{"compound": "Ti3Ga5", "space_group": "Pmmm", "system": "neutral Ga-on-Ti antisite (next to 10 Ga and 2 Ti), 32-atom cell", "method": "HSE", "near-Fermi-level density of states (DOS, window half-width ≈ 0.4 eV) [states/eV per atom]": 0.346}
{"compound": "(0 0 1) ordered Zr0.4Ti0.6C surface", "space_group": "Immm, #71", "system": "film thickness 7.9 Å", "method": "r²SCAN", "average nearest-neighbor distance [Å]": 2.177, "vertical distance between the film's topmost and bottommost nuclei [Å]": 6.065, "shortest nearest-neighbor distance [Å]": 2.161}
{"compound": "VCrPt2", "space_group": "P4/mmm, #123", "method": "PET-OMat-S (machine-learned potential)", "ΔE_mix vs. P4/mmm VPt and P4/mmm CrPt [meV per atom]": -46.95}
{"compound": "Co2NiAl", "space_group": "I-4m2, #119", "system": "neutral nickel on the cobalt site (NiCo) (site 2 of 2), 32-atom supercell, elemental reference states", "method": "r²SCAN", "remark": "doubtful: it includes the strain energy of another functional's geometry", "E_form [eV]": -0.2}
{"compound": "GeSi7C2", "space_group": "Cm", "method": "rSCAN", "calculated VBM–CBM gap [eV]": 0.0}
{"compound": "MgZrO3", "space_group": "R-3", "system": "(0001) surface, 9.4 Å film", "method": "r²SCAN", "calculated lowest direct band-gap energy E_dir [eV]": 4.807}
{"compound": "Hf3TiO8", "space_group": "P-43m", "system": "N substituting for O (3-fold site), 1 in 16", "method": "HSE", "calculated largest spacing between adjacent energy levels near the Fermi level [eV]": 2.801, "calculated E_gap (HOMO-LUMO) [eV]": 2.801, "total magnetization of the cell [μ_B]": 1, "maximum local spin moment [μ_B]": 0.538}
{"compound": "(1 1 0) TiNi2Cu surface", "space_group": "P4/mmm, #123", "system": "film thickness 6.4 Å", "method": "r²SCAN+rVV10", "specific surface energy [J/m^2]": 2.2}